DFT results

Task: estimate the DFT (PBEsol) result for cubic AlCoCuIr [F-43m, #216].
Answer: bulk modulus 215 GPa

Task: estimate the SevenNet-0 (machine-learned potential) result for rhombohedral CdLaLuO6Si [R3, #146].
Answer: bulk modulus 148 GPa

Q: What does DFT (PBEsol) give for orthorhombic Al2GaInN4 [Amm2, #38]?
A: The bulk modulus is 178 GPa.

Q: What does MACE-MPA-0 (machine-learned potential) give for hexagonal AlC2STi4 [P-6m2, #187]?
A: The bulk modulus is 156 GPa.